With TASK, we obtain for V_O with 2 N substituting for 2 adjacent O, near the amorphous HfO2/amorphous In2O3 interface (0.6 Å into the amorphous In2O3 from interface 1) (remark: one site in one model; one charge is only metastable; the glass itself may hold the carrier; the same calculation in HSE06 missed its lab check) a trap energy E_T − E_V for the -1/-2 transition, with respect to the a-In2O3 valence band of 2.18 eV.